First-principles data

[a model fitted to full electron-phonon transport (PBEsol, on bands fitted to HSE06's)] pyrite-type CdS2: best power factor with holes, as a mean over directions, by a model fitted to full matrix elements = 11 μW/(cm K²)
[a model fitted to full electron-phonon transport (PBEsol, on bands fitted to HSE06's, with spin-orbit coupling)] Sr2GeSe2S2 (space group Ama2): best power factor with holes, as a mean over directions, by a model fitted to full matrix elements = 3.9 μW/(cm K²), best power factor with electrons, as a mean over directions, by a model fitted to full matrix elements = 2.4 μW/(cm K²)
[a model fitted to full electron-phonon transport (PBEsol, on bands fitted to HSE06's, with spin-orbit coupling)] BaCaSn (space group Pnma): best power factor with holes, as a mean over directions, by a model fitted to full matrix elements = 11 μW/(cm K²)
[a model fitted to full electron-phonon transport (PBEsol, on bands fitted to HSE06's, with spin-orbit coupling)] tetragonal TlInTe2 (space group I4/mcm): best power factor with holes, as a mean over directions, by a model fitted to full matrix elements = 8.5 μW/(cm K²)
[a model fitted to full electron-phonon transport (PBEsol, on bands fitted to HSE06's, with spin-orbit coupling)] ZnBe2Te3 (space group Cc): best power factor with holes, as a mean over directions, by a model fitted to full matrix elements = 18 μW/(cm K²)
[a model fitted to full electron-phonon transport (PBEsol, on bands fitted to HSE06's, with spin-orbit coupling)] SrSn3S4 (space group R3m), carriers: holes: best power factor with holes, as a mean over directions, by a model fitted to full matrix elements = 5.1 μW/(cm K²)
[a model fitted to full electron-phonon transport (PBEsol, on bands fitted to HSE06's, with spin-orbit coupling)] Cd2SnSe4 (space group I-4): best power factor with holes, as a mean over directions, by a model fitted to full matrix elements = 6.8 μW/(cm K²)
[a model fitted to full electron-phonon transport (PBEsol, on bands fitted to HSE06's, with spin-orbit coupling)] CuAl3P2Te2 (space group P-4m2) (remark: not converged): best power factor with holes, as a mean over directions, by a model fitted to full matrix elements = 11 μW/(cm K²)